Simulation summary

titanium(III) nitride (Fm-3m), interstitial cobalt diffusion | PBEsol on r2SCAN geometries (remark: not checked against measurements) | activation energy for migration in three dimensions: 1.12 eV | transition-state solution energy of Co, highest saddle, vs. elemental bulk Co: 7.04 eV
pseudomorphic Pb on monolayer MoS2 | rev-vdW-DF2 (remark: the same calculation in r2SCAN+rVV10 missed its lab check on wetting; the program warned about an electronic state) | binding energy per atom of the first monolayer relative to free atoms (positive = bound): 2.65 eV
a-In–Ga–Zn–O with cation ratio In:Ga:Zn = 1:2:1, O atom (bonded to 1 Ga and 2 Zn; 3.62 Å from the defect) at an O vacancy (charge +2; the missing O was bonded to 1 In, 2 Ga and 1 Zn; nearest metals Ga at 2.4 Å, Zn at 2.5 Å, In at 2.5 Å, Ga at 2.8 Å and Ga at 3.6 Å) | r²SCAN (remark: not checked against measurements; a learned potential made the glass; without the cell's charged background, about 0.2 eV higher per unit of positive charge; with the core hole its sign may differ) | initial-state O 1s binding energy relative to the average for oxygen in the defect-free film: 0.09 eV | initial-state ΔBE(O 1s) vs. the same atom without the defect: 0.20 eV
α-cristobalite SiO2(101) with 4.9 single silanols per nm², band of the symmetric N-H stretch of NH2 bonded to Hf (one mode per cell) at the reacting site after the step O-HfCl3* + NH3 → O-HfCl2(NH2)* + HCl (earlier: HfCl4 binds at O-H and loses Cl as HCl), 1.6 nm² cell | r2SCAN+rVV10 (remark: such values missed their lab check in r2SCAN+rVV10; the product may have lower forms) | harmonic normal-mode frequency: 3477 cm⁻¹ | fundamental frequency in the Morse oscillator model: 3320 cm⁻¹ | harmonic band position after H → D exchange: 2514 cm⁻¹
gas-phase dissociative electron attachment e⁻ + Mg(NH2)(OiPr) → Mg(OiPr) + NH2⁻ | B2GP-PLYP-D3(BJ)//ωB97X-D3(BJ) (remark: not checked against measurements) | thermodynamic energy threshold E_thr at 0 K: 2.83 eV
single Pd atom on freestanding monolayer 1H-MoSe2 with one Mo and its six coordinating Se atoms removed | RPBE on r2SCAN+rVV10 geometries (remark: not checked against measurements; the empty opening is metastable; leaving the opening costs more) | permeation barrier across the sheet, referenced to the landing site: 0.45 eV
SiBrI2 → SiI2 + Br (gas phase) | B2GP-PLYP-D3(BJ)//ωB97X-D3(BJ) (remark: not checked against measurements) | 0 K bond dissociation energy: 2.31 eV
rutile TiO2 supercell (8 formula units) containing 1 oxygen vacancy and 2 Y substituting for Ti, most stable candidate in the search, -2% biaxially strained (110) layer with Cm symmetry, rutile prototype axes with b ≥ a | PBEsol (remark: not checked against measurements; for one orientation of the dopants; its symmetry isn't settled; undoped rutile TiO2 comes out much too soft; includes local shifts around the defects) | average Ti polar off-centering along a: 0.090 angstrom | site-averaged Ti polar displacement δ_b: 0.087 angstrom | average Ti polar off-centering along c: 0.000 angstrom